[r2SCAN on HSE06 geometries] diamond cubic Si [Fd-3m], interstitial Hf, charge +2, spin 1, about C3v symmetry, nucleus: Si with 4 Si at 2.33 to 2.44 Å and 1 Hf at 2.56 Å, 2.56 Å from the atom with the most spin (remark: the ground state is unsure; the isotropic part lacks core polarization): isotropic hyperfine constant a(²⁹Si) = 6.16 MHz, axial spin-dipolar term b of the ²⁹Si A-tensor (A∥ = a_iso + 2b) = 0.93 MHz
[PBEsol on HSE06 geometries] zinc-blende SiGe, Cu_Si, an ordered alloy, charge 0, spin 1/2, about Cs symmetry, nucleus: Si with 4 Ge at 2.39 to 2.41 Å, 6.04 Å from the atom with the most spin, mean of 2 alike (remark: not the lowest state that a search found; not HSE06's ground state; probably depends on the cell's size; a mean over unlike nuclei or directions; sensitive to the k-mesh; rough, as it's sensitive to the k-mesh; the isotropic part lacks core polarization): isotropic hyperfine constant a(²⁹Si) = -9.39 MHz, axial spin-dipolar term b of the ²⁹Si A-tensor (A∥ = a_iso + 2b) = -2.94 MHz
[hybrid DFT (HSE06)] sinoite (disilicon dinitride oxide), V_N–C_N pair, charge -1, spin 1/2, about C1 symmetry, nucleus: Si with 1 O at 1.62 Å and 3 N at 1.70 to 1.72 Å, 2.95 Å from the atom with the most spin (remark: the isotropic part lacks core polarization): isotropic hyperfine constant a(²⁹Si) = -32.5 MHz, axial spin-dipolar term b of the ²⁹Si A-tensor (A∥ = a_iso + 2b) = -2.29 MHz
[PBEsol on HSE06 geometries] quartz (silicon(IV) oxide) [P3221, No. 154], N_O–Ga_Si pair, charge 0, spin 1, about C1 symmetry, nucleus: Si with 3 O at 1.59 Å and 1 N at 1.77 Å, 1.77 Å from the atom with the most spin (remark: the isotropic part lacks core polarization): isotropic hyperfine constant a(²⁹Si) = 26.0 MHz, axial spin-dipolar term b of the ²⁹Si A-tensor (A∥ = a_iso + 2b) = -0.74 MHz
[hybrid DFT (HSE06)] β-trisilicon tetranitride, N_i, charge +2, spin 1/2, about Cs symmetry, nucleus: Si with 4 N at 1.67 to 1.74 Å, 1.74 Å from the atom with the most spin (remark: the isotropic part lacks core polarization): isotropic hyperfine constant a(²⁹Si) = 5.20 MHz, axial spin-dipolar term b of the ²⁹Si A-tensor (A∥ = a_iso + 2b) = -0.85 MHz
[r2SCAN on HSE06 geometries] 3C-SiC [F-43m], O on C's site next to a vacancy of C, 3C polytype, charge +1, spin 1/2, about Cs symmetry, nucleus: Si with 4 C at 1.88 to 1.89 Å, 3.05 Å from the atom with the most spin, mean of 2 alike (remark: the isotropic part lacks core polarization): isotropic hyperfine constant a(²⁹Si) = -17.8 MHz, axial spin-dipolar term b of the ²⁹Si A-tensor (A∥ = a_iso + 2b) = -2.46 MHz